{"compound": "a-HfO2 with a surface OH coverage of 6.7 per nm²", "system": "reaction O-H* + HfCp(NMe2)3 → O-Hf(C5H5)(NMe2)2* + HNMe2 (HfCp(NMe2)3 = (cyclopentadienyl)tris(dimethylamido)hafnium) at a full inhibitor layer of methanesulfonic acid (bound by MeSO3H + OH* → CH3SO3* + H2O; 4.2 per nm²), less one molecule per cell,, 1.19 nm² supercell", "method": "HSE06-D3(BJ)//r2SCAN+rVV10", "remark": "not checked against measurements; a spectator ligand has slipped on or left its metal; an unconfirmed saddle; one patch of a glass that a learned potential made; the reference layer relaxed to a lower form", "apparent activation energy relative to the separated reactants [eV]": 0.65, "activation energy Ea referenced to the adsorbed state [eV]": 1.70, "ΔETS, inhibited minus uninhibited surface, each at its best site [eV]": 2.40}
{"compound": "(101) surface of α-cristobalite SiO2 with a single-silanol density of 4.9 nm⁻²", "system": "surface O atom (bonded to Si, and to Hf of the adsorbate; 0.3 Å below the adsorbate-free surface's top heavy atom) beside the adsorbed product of the step O-HfCl3* + O → O-HfOCl2* + Cl (earlier: HfCl4 binds at O-H and loses Cl as HCl), adsorbate coverage of 0.61 per nm²", "method": "r2SCAN+rVV10", "remark": "the product may have lower forms", "r(O-Si) [Å]": 1.62, "O–Hf(ads) bond length [Å]": 1.92}